single Rh adatom at an A-type step on Rh(111) with 50% Bi in the edge row, at every other site / transition-state theory on RPBE with PBEsol's prefactor (remark: the same calculation in r2SCAN+rVV10 missed its lab check on barriers; the adatom is metastable, as it's lower once it enters or rearranges the surface; the added element's arrangement is assumed) / edge-diffusion jump rate per path along the base of the step at 25 °C: 1000 s⁻¹ / edge-diffusion jump rate per path along the base of the step at 100 °C: 85000 s⁻¹ / edge-diffusion jump rate per path along the base of the step at 250 °C: 1.3e+07 s⁻¹ / edge-diffusion jump rate per path along the base of the step at 400 °C: 2.2e+08 s⁻¹
single Cu adatom at a close-packed step on Cu(100) with 50% Si in the edge row, at every other site / transition-state theory on r2SCAN+rVV10 (remark: this method missed its lab check on barriers; the added element's arrangement is assumed) / edge-diffusion jump rate per path along the base of the step at 25 °C: 190000 s⁻¹ / edge-diffusion jump rate per path along the base of the step at 100 °C: 5.6e+06 s⁻¹ / edge-diffusion jump rate per path along the base of the step at 250 °C: 2.6e+08 s⁻¹ / edge-diffusion jump rate per path along the base of the step at 400 °C: 2.2e+09 s⁻¹
isolated Ti adatom at the A step of stepped Ru(0001) (square microfacet) / transition-state theory on RPBE with PBEsol's prefactor (remark: the same calculation in r2SCAN+rVV10 missed its lab check on barriers) / edge-diffusion jump rate per path along the base of the step at 25 °C: 320 s⁻¹ / edge-diffusion jump rate per path along the base of the step at 100 °C: 35000 s⁻¹ / edge-diffusion jump rate per path along the base of the step at 250 °C: 7.4e+06 s⁻¹ / edge-diffusion jump rate per path along the base of the step at 400 °C: 1.4e+08 s⁻¹
a single Ir adatom at an A step (with a square microfacet), with Mg in every second site of its edge, of Ir(111) / transition-state theory on PBEsol with r2SCAN+rVV10's prefactor (remark: the same calculation in r2SCAN+rVV10 missed its lab check on barriers; the adatom is metastable, as it's lower once it enters or rearranges the surface; the added element's arrangement is assumed) / edge-diffusion jump rate per path along the base of the step at 25 °C: 8.9e-13 s⁻¹ / edge-diffusion jump rate per path along the base of the step at 100 °C: 7.8e-08 s⁻¹ / edge-diffusion jump rate per path along the base of the step at 250 °C: 0.034 s⁻¹ / edge-diffusion jump rate per path along the base of the step at 400 °C: 45 s⁻¹
single Ni adatom at a close-packed step on the Mo(110) surface / transition-state theory on RPBE with r2SCAN+rVV10's prefactor (remark: the same calculation in r2SCAN+rVV10 missed its lab check on barriers) / edge-diffusion jump rate per path along the base of the step at 25 °C: 150000 s⁻¹ / edge-diffusion jump rate per path along the base of the step at 100 °C: 4.5e+06 s⁻¹ / edge-diffusion jump rate per path along the base of the step at 250 °C: 2.3e+08 s⁻¹ / edge-diffusion jump rate per path along the base of the step at 400 °C: 2e+09 s⁻¹